Simulation summary

Q: What does rev-vdW-DF2 give for HCOOH* → COOH* + H* on Ir(111) precovered with 2.9 CH2CHCH2/nm² (in-plane cell area 1.03 nm²) (remark: not checked against measurements)?
A: The surface reaction energy ΔE, each adsorbate in its own cell is -0.77 eV.

Task: estimate the r2SCAN+rVV10//rev-vdW-DF2 result for breakdown of Rh(CH2CHCH2)3 already adsorbed on rhodium (100) into Rh(CH2CHCH2)2* and CH2CHCH2* (remark: this method puts whole depositions too far uphill; a bond is so stretched that an adsorbate may be little more than its pieces).
Answer: surface reaction energy ΔE, each adsorbate in its own cell -0.87 eV